Simulation summary

Task: estimate the PBEsol result for Co3NiCu3Hg [P-6m2] (on the lattice of Co3NiCu3Zn).
Answer: mean NN distance 2.427 angstrom and mean distance d_avg of the 12 nearest atoms from the Hg site 2.522 angstrom

Task: estimate the PBEsol result for a nanosheet of Ta₃NbS₈ (+3% biaxial strain in its plane).
Answer: mean NN distance 2.480 angstrom, thickness between the outermost atoms 3.075 angstrom, shortest S–neighbor distance in the first coordination shell 2.472 angstrom and maximum first-shell S–neighbour separation r_max 2.508 angstrom

Q: What does PBE give for Ag₃Zn₃Sn₂ [Pmm2] (+2.25% shear strain between [010] and [001])?
A: The mean NN distance is 2.828 angstrom, the shortest Ag–neighbor distance in the first coordination shell is 2.740 angstrom and the maximum first-shell Ag–neighbour separation r_max is 3.346 angstrom.

Q: What does r2SCAN give for InGaNSb [P3m1] (on the lattice of InAlNSb)?
A: The mean NN distance is 2.190 angstrom and the mean first-shell distance at the Ga site is 1.939 angstrom.

Task: estimate the PBEsol result for PtNi₃GeSi₃ [Pm] (+3% uniaxial strain along [100], other dimensions held).
Answer: mean NN distance 2.338 angstrom, shortest Ge–neighbor distance in the first coordination shell 2.378 angstrom and maximum first-shell Ge–neighbour separation r_max 2.588 angstrom

Task: estimate the r2SCAN result for TaV₂CN₂ [Amm2] (-2.4% biaxial strain in the (001) plane, other dimensions held).
Answer: mean NN distance 2.080 angstrom, shortest Ta–neighbor distance in the first coordination shell 2.136 angstrom and maximum first-shell Ta–neighbour separation r_max 2.171 angstrom

Task: estimate the PBEsol result for Pd5Ge2 [R-3m] (on the lattice of Cu5Ge2).
Answer: mean NN distance 2.418 angstrom and mean first-shell distance at the Pd site 2.721 angstrom

Task: estimate the PBE result for TmYAg2 [Fm-3m] (+1.5% biaxial strain in the (111) plane, other dimensions held).
Answer: mean NN distance 3.158 angstrom, shortest Y–neighbor distance in the first coordination shell 3.159 angstrom and maximum first-shell Y–neighbour separation r_max 3.201 angstrom